Calculated properties

| crystal | space group | method | enthalpy of formation [eV/atom] |
|---|---|---|---|
| HgSb4Se7 | C2/m, #12 | r²SCAN+rVV10 | -0.26 |
| Rb2CuRhBr6 | R-3, #148 | r²SCAN+rVV10 | -1.08 |
| AgNbBr6 | R-3 | r²SCAN+rVV10 | -0.85 |
| Th2Ag | I4/mcm, #140 | DFT (r2SCAN) | -0.06 |